Calculated properties

formula & case & functional & remark & infrared intensity (per cell, summed over both in-plane directions) [km/mol] \\
\hline
amorphous SiO$_2$ with a surface OH density of 4.1 nm⁻² & band of the wag of CH2 bonded to two C (one mode per cell) at the reacting site before the step O-H* + O-Si(nPr)Cl2* → (O)2Si(nPr)Cl* + HCl (earlier: Si(nPr)Cl3 binds at O-H and loses Cl as HCl), 1.5 nm² cell & GGA-PBEsol & not checked against measurements; one small patch, and a learned potential made the glass; rough, from few k-points & 8.6 \\